Relaxed structures from a DFT study of Co on Ga's site at the threading edge (a-type) dislocation in GaN (P63mc)

They can include metastable forms and reference structures, such as a clean host or a free molecule. Learned potentials proposed many of the starting structures, and made any amorphous part.

The defect in the dipole's cell (CoGa339N340, charge -2, net moment 2 μB), relaxed in r2SCAN:
680
Lattice="27.1075 0 -0.0001 1.6682 27.6389 -0.0003 0 0 10.3674" pbc="T T T"
Ga 19.485 0.18 0.001
Ga 22.838 0.224 0.001
Ga 16.13 0.273 0.003
Ga 26.236 0.377 0
Ga 12.73 0.473 0.003
Ga 2.539 0.558 0.001
Ga 5.947 0.717 0.005
Ga 9.322 0.678 0.005
Ga 17.848 2.929 0
Ga 21.156 2.903 -0.001
Ga 14.513 3.051 -0.001
Ga 11.118 3.26 0.001
Ga 7.649 3.489 0.017
Ga 5.598 6.197 0.003
Ga 18.027 8.421 0
Ga 14.937 8.546 0
Ga 19.618 11.168 -0.001
Ga 16.573 11.29 -0.001
Ga 13.745 17.229 0
Ga 4.52 17.371 0
Ga 7.612 17.42 0
Ga 10.699 17.371 0.002
Ga 15.429 19.959 -0.001
Ga 2.88 20.087 0
Ga 12.335 20.101 0.002
Ga 6.032 20.169 0.001
Ga 9.193 20.173 0.002
Co 21.13 22.246 0.035
Ga 17.558 22.549 0
Ga 24.732 22.519 -0.001
Ga 14.184 22.761 0
Ga 4.334 22.856 -0.001
Ga 7.617 22.913 0.001
Ga 10.889 22.882 0.001
Ga 19.464 25.109 0.003
Ga 22.824 25.086 0.002
Ga 16.02 25.334 0.003
Ga 26.275 25.276 0.002
Ga 2.577 25.459 0.001
Ga 12.626 25.534 0.002
Ga 5.95 25.599 0.001
Ga 9.284 25.629 0.002
Ga 21.16 19.32 0.083
N 5.451 6.176 1.933
N 18.031 8.43 1.948
N 21.155 8.386 1.947
N 24.283 8.438 1.945
N 14.944 8.564 1.947
N 27.375 8.584 1.941
N 3.27 8.827 1.923
N 11.933 8.78 1.935
N 9.06 9.114 1.904
N 6.15 9.151 1.894
N 19.622 11.179 1.939
N 22.687 11.18 1.937
N 16.584 11.308 1.941
N 25.729 11.314 1.937
N 13.594 11.528 1.94
N 1.612 11.55 1.934
N 4.57 11.816 1.922
N 10.644 11.79 1.928
N 7.615 11.922 1.914
N 21.154 13.924 1.925
N 18.139 14.034 1.93
N 24.172 14.028 1.928
N 15.168 14.284 1.94
N 27.145 14.288 1.936
N 3.024 14.522 1.934
N 12.188 14.509 1.938
N 9.152 14.647 1.934
N 6.073 14.652 1.933
N 19.67 16.716 1.908
N 22.641 16.702 1.905
N 16.743 17.035 1.936
N 25.568 17.023 1.933
N 1.459 17.245 1.938
N 13.75 17.248 1.941
N 4.517 17.383 1.941
N 7.612 17.429 1.942
N 10.703 17.384 1.943
N 21.162 19.488 1.907
N 18.41 19.774 1.928
N 23.901 19.755 1.924
N 26.897 19.95 1.936
N 15.414 19.971 1.94
N 2.887 20.089 1.945
N 12.327 20.105 1.947
N 6.034 20.167 1.948
N 9.191 20.173 1.949
N 16.131 0.248 1.971
N 19.486 0.163 1.969
N 22.84 0.2 1.968
N 26.235 0.342 1.964
N 12.734 0.438 1.969
N 2.535 0.518 1.965
N 5.95 0.7 1.975
N 9.321 0.658 1.976
N 17.85 2.912 1.964
N 21.156 2.886 1.963
N 24.479 2.946 1.961
N 14.519 3.024 1.966
N 0.737 3.082 1.961
N 11.133 3.216 1.971
N 4.148 3.271 1.967
N 7.658 3.508 1.996
N 19.535 5.626 1.957
N 22.779 5.634 1.956
N 16.292 5.696 1.958
N 26.038 5.72 1.954
N 13.032 5.842 1.96
N 2.208 5.881 1.953
N 9.762 6.091 1.951
N 17.558 22.533 1.97
N 24.733 22.501 1.968
N 14.181 22.744 1.961
N 28.126 22.698 1.957
N 4.336 22.838 1.957
N 7.616 22.898 1.959
N 10.887 22.867 1.96
N 19.441 25.101 1.98
N 22.85 25.079 1.979
N 26.284 25.246 1.966
N 16.014 25.306 1.969
N 2.579 25.426 1.962
N 12.624 25.51 1.967
N 5.95 25.576 1.965
N 9.283 25.609 1.967
N 21.138 22.304 2.052
Ga 19.711 18.529 2.549
Ga 22.602 18.511 2.546
Ga 19.496 2.009 2.593
Ga 22.827 2.043 2.593
Ga 16.16 2.095 2.594
Ga 26.193 2.178 2.592
Ga 12.78 2.282 2.596
Ga 2.49 2.359 2.593
Ga 9.346 2.533 2.599
Ga 5.941 2.583 2.597
Ga 21.158 4.726 2.592
Ga 17.893 4.753 2.593
Ga 24.432 4.785 2.591
Ga 0.625 4.919 2.588
Ga 14.614 4.867 2.592
Ga 3.975 5.118 2.59
Ga 11.291 5.061 2.596
Ga 7.759 5.45 2.624
Ga 16.438 7.534 2.594
Ga 19.578 7.464 2.593
Ga 22.736 7.472 2.592
Ga 25.882 7.556 2.59
Ga 1.874 7.707 2.585
Ga 13.345 7.673 2.592
Ga 4.856 7.925 2.572
Ga 10.341 7.878 2.582
Ga 7.587 8.144 2.645
Ga 21.155 10.218 2.591
Ga 18.066 10.264 2.593
Ga 24.247 10.271 2.59
Ga 15.018 10.403 2.592
Ga 27.3 10.42 2.587
Ga 12.024 10.616 2.588
Ga 3.186 10.651 2.583
Ga 6.127 10.925 2.575
Ga 9.085 10.897 2.58
Ga 19.619 13.002 2.587
Ga 22.69 13.003 2.586
Ga 16.585 13.141 2.589
Ga 25.729 13.144 2.586
Ga 1.603 13.387 2.586
Ga 13.607 13.37 2.589
Ga 4.583 13.624 2.586
Ga 10.631 13.604 2.589
Ga 7.611 13.715 2.587
Ga 21.153 15.731 2.577
Ga 24.187 15.847 2.578
Ga 18.125 15.856 2.58
Ga 15.181 16.131 2.588
Ga 27.134 16.131 2.585
Ga 3.024 16.349 2.589
Ga 12.19 16.34 2.591
Ga 6.075 16.469 2.59
Ga 9.147 16.465 2.591
Ga 16.851 18.886 2.586
Ga 25.459 18.869 2.584
Ga 1.374 19.081 2.588
Ga 13.835 19.087 2.59
Ga 4.478 19.212 2.59
Ga 10.743 19.215 2.591
Ga 7.613 19.258 2.591
Ga 19.251 21.496 2.565
Ga 23.03 21.468 2.563
Ga 15.807 21.78 2.578
Ga 26.491 21.752 2.576
Ga 2.713 21.914 2.585
Ga 12.501 21.933 2.587
Ga 5.989 21.999 2.589
Ga 9.242 22.006 2.59
Ga 21.141 24.158 2.592
Ga 24.603 24.325 2.585
Ga 17.684 24.362 2.587
Ga 28.025 24.523 2.588
Ga 14.276 24.579 2.59
Ga 4.294 24.674 2.59
Ga 7.621 24.739 2.591
Ga 10.932 24.708 2.591
Ga 22.833 26.931 2.592
Ga 19.463 26.955 2.593
Ga 16.062 27.147 2.594
Ga 26.234 27.081 2.592
Ga 2.537 27.26 2.592
Ga 5.942 27.427 2.592
Ga 12.655 27.36 2.594
Ga 9.295 27.464 2.594
N 21.159 4.743 4.55
N 24.435 4.805 4.548
N 0.638 4.942 4.548
N 16.443 7.53 4.54
N 19.579 7.465 4.541
N 22.735 7.474 4.539
N 25.878 7.554 4.535
N 1.863 7.695 4.524
N 13.357 7.661 4.533
N 4.85 7.9 4.508
N 10.356 7.854 4.519
N 7.582 8.141 4.52
N 18.062 10.25 4.534
N 21.155 10.208 4.533
N 24.251 10.259 4.532
N 15.013 10.383 4.533
N 27.306 10.401 4.528
N 3.192 10.628 4.523
N 12.02 10.594 4.529
N 6.119 10.949 4.494
N 9.091 10.911 4.501
N 19.612 12.983 4.524
N 22.696 12.984 4.523
N 16.569 13.116 4.528
N 25.746 13.121 4.525
N 13.594 13.347 4.532
N 1.617 13.364 4.528
N 4.589 13.62 4.519
N 10.624 13.595 4.524
N 7.611 13.713 4.518
N 21.152 15.701 4.506
N 18.103 15.822 4.513
N 24.208 15.815 4.51
N 15.17 16.105 4.531
N 27.146 16.107 4.528
N 3.032 16.336 4.53
N 12.181 16.325 4.533
N 6.078 16.462 4.53
N 9.144 16.457 4.531
N 22.636 18.448 4.464
N 19.673 18.464 4.467
N 25.459 18.842 4.524
N 16.851 18.856 4.528
N 1.374 19.067 4.535
N 13.835 19.071 4.538
N 4.479 19.208 4.539
N 10.743 19.208 4.54
N 7.614 19.255 4.54
N 26.498 21.762 4.549
N 2.713 21.924 4.549
N 5.989 22.008 4.549
N 9.243 22.013 4.55
N 19.496 2.036 4.558
N 16.159 2.123 4.559
N 22.829 2.072 4.556
N 26.195 2.212 4.553
N 12.777 2.315 4.562
N 2.49 2.394 4.557
N 9.35 2.529 4.57
N 5.933 2.571 4.568
N 17.892 4.769 4.551
N 14.606 4.885 4.554
N 4.028 5.143 4.559
N 11.246 5.089 4.566
N 7.687 5.318 4.606
N 19.202 21.513 4.567
N 23.084 21.489 4.563
N 15.8 21.786 4.552
N 12.501 21.939 4.551
N 21.14 24.199 4.586
N 17.676 24.401 4.56
N 24.61 24.367 4.558
N 14.272 24.603 4.557
N 28.029 24.556 4.553
N 4.295 24.696 4.554
N 10.931 24.724 4.556
N 7.622 24.754 4.555
N 19.461 26.989 4.565
N 22.835 26.965 4.564
N 26.238 27.119 4.557
N 16.057 27.182 4.561
N 2.54 27.296 4.556
N 5.941 27.445 4.559
N 12.654 27.381 4.562
N 9.294 27.477 4.562
Ga 5.725 6.21 5.147
Ga 6.162 9.143 5.127
Ga 9.034 9.093 5.134
Ga 19.485 0.183 5.188
Ga 22.839 0.225 5.186
Ga 16.129 0.275 5.187
Ga 26.236 0.378 5.184
Ga 12.729 0.474 5.187
Ga 2.54 0.559 5.184
Ga 5.947 0.713 5.183
Ga 9.323 0.674 5.185
Ga 17.847 2.93 5.184
Ga 21.156 2.904 5.184
Ga 24.482 2.97 5.181
Ga 0.746 3.117 5.179
Ga 14.511 3.051 5.183
Ga 4.168 3.321 5.176
Ga 11.114 3.261 5.183
Ga 7.651 3.47 5.18
Ga 19.533 5.632 5.182
Ga 22.783 5.642 5.18
Ga 16.281 5.701 5.181
Ga 26.054 5.73 5.176
Ga 2.269 5.896 5.165
Ga 12.989 5.852 5.175
Ga 9.573 6.138 5.17
Ga 18.027 8.42 5.184
Ga 21.156 8.38 5.183
Ga 24.289 8.429 5.181
Ga 14.934 8.545 5.183
Ga 27.388 8.565 5.178
Ga 11.913 8.744 5.179
Ga 3.297 8.783 5.172
Ga 19.618 11.165 5.183
Ga 22.692 11.167 5.182
Ga 16.572 11.288 5.183
Ga 25.743 11.294 5.18
Ga 1.628 11.52 5.176
Ga 13.58 11.499 5.18
Ga 4.577 11.8 5.168
Ga 10.633 11.77 5.171
Ga 7.614 11.903 5.168
Ga 21.154 13.906 5.179
Ga 18.124 14.012 5.181
Ga 24.187 14.007 5.179
Ga 15.153 14.26 5.18
Ga 27.161 14.265 5.177
Ga 3.035 14.504 5.178
Ga 12.176 14.49 5.181
Ga 6.077 14.637 5.178
Ga 9.146 14.632 5.179
Ga 19.655 16.679 5.174
Ga 22.655 16.668 5.173
Ga 16.738 17.016 5.177
Ga 25.573 17.006 5.175
Ga 1.462 17.23 5.181
Ga 13.746 17.23 5.184
Ga 4.519 17.373 5.183
Ga 7.612 17.421 5.183
Ga 10.7 17.372 5.185
Ga 23.859 19.733 5.173
Ga 18.45 19.75 5.176
Ga 26.872 19.942 5.182
Ga 15.437 19.96 5.184
Ga 2.876 20.088 5.183
Ga 12.338 20.101 5.185
Ga 6.031 20.169 5.184
Ga 9.194 20.173 5.185
Ga 21.13 22.329 5.239
Ga 24.72 22.526 5.18
Ga 17.569 22.557 5.183
Ga 28.115 22.72 5.18
Ga 14.192 22.761 5.182
Ga 4.331 22.856 5.182
Ga 7.617 22.912 5.184
Ga 10.892 22.881 5.184
Ga 19.442 25.124 5.196
Ga 22.846 25.101 5.196
Ga 16.018 25.335 5.187
Ga 26.278 25.277 5.186
Ga 2.577 25.459 5.184
Ga 12.627 25.532 5.185
Ga 5.949 25.598 5.184
Ga 9.284 25.627 5.185
Ga 21.16 19.189 5.293
N 6.118 9.206 7.05
N 26.237 0.345 7.148
N 2.539 0.522 7.149
N 17.848 2.913 7.148
N 21.156 2.886 7.146
N 24.482 2.948 7.145
N 14.511 3.028 7.149
N 0.746 3.086 7.144
N 4.167 3.273 7.147
N 19.532 5.625 7.141
N 22.783 5.634 7.14
N 16.278 5.696 7.143
N 26.056 5.721 7.139
N 12.987 5.845 7.145
N 2.266 5.884 7.137
N 5.69 6.156 7.142
N 18.028 8.428 7.132
N 21.155 8.385 7.131
N 24.288 8.436 7.129
N 14.935 8.562 7.131
N 27.389 8.58 7.125
N 3.299 8.807 7.111
N 11.917 8.772 7.121
N 9.097 9.167 7.058
N 19.623 11.179 7.122
N 22.688 11.179 7.121
N 16.584 11.307 7.125
N 25.731 11.311 7.121
N 1.616 11.543 7.118
N 13.594 11.525 7.123
N 4.554 11.834 7.101
N 10.661 11.809 7.106
N 7.615 11.935 7.1
N 21.154 13.925 7.108
N 18.139 14.034 7.115
N 24.173 14.027 7.112
N 15.169 14.283 7.123
N 27.145 14.285 7.119
N 3.018 14.527 7.117
N 12.194 14.516 7.12
N 6.07 14.657 7.116
N 9.154 14.653 7.117
N 19.668 16.717 7.094
N 22.643 16.704 7.091
N 16.743 17.032 7.117
N 25.569 17.019 7.114
N 1.457 17.246 7.122
N 13.752 17.25 7.125
N 4.515 17.385 7.124
N 7.612 17.431 7.126
N 10.705 17.386 7.126
N 21.161 19.47 7.084
N 23.906 19.748 7.099
N 18.406 19.768 7.103
N 15.412 19.972 7.124
N 26.898 19.95 7.12
N 2.887 20.089 7.128
N 12.327 20.105 7.131
N 6.034 20.167 7.132
N 9.191 20.174 7.133
N 17.544 22.538 7.145
N 24.747 22.506 7.142
N 14.178 22.745 7.142
N 28.13 22.7 7.138
N 4.336 22.837 7.14
N 7.615 22.897 7.142
N 10.886 22.866 7.142
N 26.287 25.248 7.149
N 2.58 25.428 7.146
N 5.948 25.571 7.148
N 9.283 25.603 7.15
N 19.486 0.162 7.155
N 22.84 0.201 7.152
N 16.129 0.251 7.154
N 12.729 0.444 7.154
N 9.322 0.647 7.158
N 5.945 0.681 7.156
N 11.112 3.225 7.153
N 7.645 3.446 7.169
N 9.591 6.11 7.157
N 21.134 22.307 7.199
N 19.434 25.102 7.162
N 22.856 25.078 7.161
N 16.01 25.309 7.152
N 12.624 25.508 7.15
Ga 22.606 18.513 7.749
Ga 19.495 2.01 7.778
Ga 22.828 2.045 7.777
Ga 16.156 2.098 7.779
Ga 26.198 2.182 7.776
Ga 12.772 2.29 7.78
Ga 2.496 2.365 7.777
Ga 5.934 2.547 7.785
Ga 9.343 2.512 7.788
Ga 21.158 4.727 7.776
Ga 17.886 4.754 7.776
Ga 24.441 4.787 7.774
Ga 0.652 4.922 7.769
Ga 14.593 4.87 7.775
Ga 4.047 5.119 7.756
Ga 11.227 5.07 7.772
Ga 7.667 5.317 7.83
Ga 16.433 7.534 7.778
Ga 19.577 7.464 7.777
Ga 22.738 7.472 7.776
Ga 25.89 7.556 7.774
Ga 1.891 7.704 7.771
Ga 13.334 7.673 7.777
Ga 4.904 7.92 7.755
Ga 10.314 7.885 7.772
Ga 21.156 10.217 7.775
Ga 18.066 10.263 7.777
Ga 24.248 10.27 7.774
Ga 15.018 10.402 7.776
Ga 27.302 10.418 7.772
Ga 3.19 10.643 7.764
Ga 12.025 10.614 7.77
Ga 6.106 10.978 7.768
Ga 9.109 10.951 7.77
Ga 19.62 13.002 7.772
Ga 22.69 13.002 7.771
Ga 16.586 13.14 7.773
Ga 25.73 13.143 7.771
Ga 1.603 13.383 7.768
Ga 13.608 13.369 7.771
Ga 4.577 13.638 7.772
Ga 10.639 13.618 7.774
Ga 7.611 13.73 7.772
Ga 21.153 15.732 7.762
Ga 24.187 15.847 7.765
Ga 18.125 15.856 7.767
Ga 15.181 16.129 7.771
Ga 27.135 16.128 7.768
Ga 12.192 16.344 7.775
Ga 3.022 16.352 7.773
Ga 6.074 16.473 7.774
Ga 9.148 16.47 7.775
Ga 19.706 18.53 7.751
Ga 16.845 18.88 7.769
Ga 25.465 18.863 7.766
Ga 1.376 19.081 7.772
Ga 13.833 19.088 7.775
Ga 4.478 19.213 7.774
Ga 10.743 19.216 7.775
Ga 7.613 19.259 7.775
Ga 19.182 21.488 7.784
Ga 23.108 21.46 7.783
Ga 15.794 21.78 7.767
Ga 26.504 21.752 7.764
Ga 2.716 21.914 7.769
Ga 12.498 21.933 7.771
Ga 5.989 21.999 7.772
Ga 9.242 22.006 7.773
Ga 21.141 24.168 7.809
Ga 24.61 24.329 7.777
Ga 17.677 24.366 7.779
Ga 28.028 24.525 7.773
Ga 14.274 24.579 7.775
Ga 4.293 24.672 7.774
Ga 7.621 24.736 7.775
Ga 10.932 24.706 7.775
Ga 22.835 26.932 7.783
Ga 19.461 26.956 7.783
Ga 26.236 27.083 7.777
Ga 16.059 27.151 7.779
Ga 2.539 27.263 7.776
Ga 5.939 27.419 7.777
Ga 12.656 27.356 7.779
Ga 9.294 27.456 7.778
Ga 7.596 8.467 7.875
N 19.496 2.036 9.742
N 16.158 2.124 9.742
N 22.83 2.072 9.74
N 26.194 2.212 9.737
N 12.778 2.316 9.744
N 2.487 2.393 9.74
N 21.159 4.743 9.733
N 17.892 4.769 9.734
N 24.434 4.804 9.73
N 0.632 4.94 9.726
N 14.607 4.885 9.733
N 4.003 5.132 9.714
N 11.254 5.085 9.73
N 16.444 7.53 9.723
N 19.58 7.465 9.724
N 22.735 7.474 9.722
N 25.877 7.555 9.718
N 1.86 7.695 9.708
N 13.358 7.661 9.717
N 4.847 7.904 9.679
N 10.359 7.857 9.699
N 7.594 8.169 9.66
N 21.155 10.209 9.717
N 18.063 10.251 9.718
N 24.251 10.26 9.715
N 15.014 10.384 9.717
N 27.305 10.402 9.713
N 3.192 10.63 9.703
N 12.02 10.595 9.711
N 6.119 10.933 9.685
N 9.094 10.904 9.69
N 19.613 12.985 9.708
N 22.695 12.986 9.707
N 16.572 13.119 9.712
N 25.743 13.123 9.709
N 13.593 13.345 9.715
N 1.618 13.363 9.71
N 4.591 13.615 9.705
N 10.624 13.594 9.708
N 7.611 13.709 9.701
N 21.152 15.707 9.689
N 18.111 15.831 9.699
N 24.2 15.823 9.696
N 15.167 16.1 9.714
N 27.149 16.101 9.711
N 3.034 16.333 9.714
N 12.18 16.323 9.717
N 6.079 16.46 9.714
N 9.143 16.455 9.715
N 19.685 18.488 9.664
N 22.624 18.472 9.661
N 16.833 18.841 9.709
N 25.477 18.826 9.704
N 1.381 19.064 9.719
N 13.828 19.069 9.722
N 4.481 19.206 9.723
N 10.74 19.207 9.724
N 7.614 19.254 9.724
N 19.098 21.482 9.741
N 23.19 21.456 9.738
N 15.778 21.786 9.738
N 26.52 21.762 9.735
N 2.72 21.924 9.733
N 12.494 21.94 9.735
N 5.991 22.008 9.733
N 9.241 22.013 9.733
N 17.672 24.401 9.747
N 24.613 24.367 9.745
N 14.269 24.605 9.742
N 28.031 24.556 9.738
N 4.296 24.696 9.738
N 10.93 24.725 9.74
N 7.622 24.755 9.739
N 26.24 27.119 9.741
N 16.055 27.183 9.745
N 2.54 27.296 9.739
N 5.941 27.446 9.744
N 12.652 27.383 9.747
N 9.293 27.479 9.746
N 9.348 2.534 9.758
N 5.93 2.576 9.758
N 7.676 5.336 9.78
N 21.139 24.22 9.758
N 19.456 26.992 9.751
N 22.84 26.968 9.75
Ga 24.481 2.97 10.365
Ga 0.742 3.116 10.364
Ga 4.159 3.316 10.366
Ga 19.534 5.632 10.365
Ga 22.782 5.642 10.363
Ga 16.283 5.701 10.363
Ga 26.05 5.73 10.358
Ga 2.248 5.893 10.351
Ga 12.996 5.851 10.357
Ga 9.62 6.128 10.356
Ga 21.155 8.381 10.366
Ga 24.288 8.43 10.364
Ga 27.385 8.567 10.362
Ga 11.919 8.747 10.363
Ga 3.291 8.788 10.354
Ga 6.159 9.123 10.352
Ga 9.047 9.087 10.359
Ga 22.692 11.169 10.365
Ga 25.741 11.296 10.364
Ga 1.629 11.521 10.36
Ga 13.58 11.5 10.364
Ga 4.579 11.795 10.36
Ga 10.634 11.769 10.364
Ga 7.613 11.898 10.357
Ga 21.154 13.912 10.362
Ga 18.128 14.018 10.364
Ga 24.184 14.014 10.362
Ga 15.152 14.258 10.364
Ga 27.162 14.263 10.361
Ga 3.037 14.501 10.363
Ga 12.176 14.488 10.366
Ga 6.078 14.635 10.364
Ga 9.145 14.63 10.365
Ga 19.666 16.702 10.356
Ga 22.644 16.69 10.355
Ga 16.734 17.01 10.362
Ga 25.577 17 10.36
Ga 1.464 17.227 10.365
Ga 18.421 19.747 10.359
Ga 23.889 19.728 10.357
Ga 26.88 19.94 10.364
Ga 28.123 22.72 10.365
